First-principles data

Within HSE06 ΔSCF on r2SCAN geometries, an In atom (neighbours O at 2.04, 2.06, 2.06 and 2.09 Å; nearest metal In at 2.97 Å; 2.52 Å from the defect) at an O vacancy (charge +2; the missing O was bonded to 2 In and 1 Ga; nearest metals Ga at 2.1 Å, In at 2.5 Å, In at 2.5 Å, Ga at 2.6 Å and Ga at 3.3 Å) in InGaZnO₄ with an amorphous structure (remark: not checked against measurements; a learned potential made the glass; without the cell's charged background, about 0.2 eV higher per unit of positive charge) is found to have an In 3d BE shift vs. mean In BE of the defect-free film of 0.36 eV.